First-principles data

Within HSE, a Ge dangling bond (backed by two Si and one Ge) with N in place of the Ge near the interface of SiO2 on relaxed Si0.25Ge0.75(001) (in the Si0.25Ge0.75, 0.9 Å away from interface 1) (remark: one site in one model; this method missed its lab check) is found to have a Fermi-contact term A_iso for Ge-73, atom of highest spin density, q = -1 of -249.2 MHz.